{"formula": "Al2GaB2As5", "sg": "R3m", "xc": "r2SCAN+D3(BJ)", "hole conductivity effective mass (directional harmonic mean) [m0]": 0.233}
{"formula": "double perovskite Cs2NaScCl6", "sg": "Fm-3m", "xc": "HSE06", "remark": "doubtful", "hole conductivity effective mass (directional harmonic mean) [m0]": 1.804}
{"formula": "BeHgPbSe4", "sg": "I-4", "xc": "MN15-L", "hole conductivity effective mass (directional harmonic mean) [m0]": 0.199}
{"formula": "Zn2Cd5Se7", "sg": "R3m", "case": "+1.5% (0001) biaxial strain, out-of-plane dimension fixed", "xc": "r2SCAN", "hole conductivity effective mass (directional harmonic mean) [m0]": 0.275, "strain energy per atom [meV atom⁻¹]": 3.964, "average in-plane stress (tensile positive) [GPa]": 1.725}
{"formula": "LiPAsN", "sg": "I212121", "xc": "BEEF-vdW", "hole conductivity effective mass (directional harmonic mean) [m0]": 0.338}
{"formula": "YRbCl2Br2", "sg": "R3m", "xc": "r2SCAN", "hole conductivity effective mass (directional harmonic mean) [m0]": 1.331}
{"formula": "SbOBr", "sg": "P4/nmm", "case": "(001) in-plane biaxial strain of +3%", "xc": "rev-vdW-DF2", "hole conductivity effective mass (directional harmonic mean) [m0]": 0.853, "strain energy per atom [meV atom⁻¹]": 16.07, "average in-plane stress (tensile positive) [GPa]": 4.187}
{"formula": "KIn3As2Se2", "sg": "P-4m2", "xc": "r2SCAN", "hole conductivity effective mass (directional harmonic mean) [m0]": 0.573}
{"formula": "CsCdAs3O6", "sg": "R3", "xc": "PBEsol", "remark": "doubtful", "hole conductivity effective mass (directional harmonic mean) [m0]": 1.080}
{"formula": "B1 AlN", "case": "uniaxial strain ε = -3% along [110]", "xc": "PBEsol", "hole conductivity effective mass (directional harmonic mean) [m0]": 0.585, "strain energy per atom [meV atom⁻¹]": 14.15, "uniaxial stress (+ tensile, − compressive) [GPa]": -18.68}
{"formula": "Ag2N2C2SO", "sg": "Pm", "xc": "PBEsol+D3", "hole conductivity effective mass (directional harmonic mean) [m0]": 0.789}
{"formula": "C3H12GaN", "sg": "R3m", "case": "P = 2 GPa", "xc": "HSE06+D3", "remark": "doubtful", "hole conductivity effective mass (directional harmonic mean) [m0]": 1.603}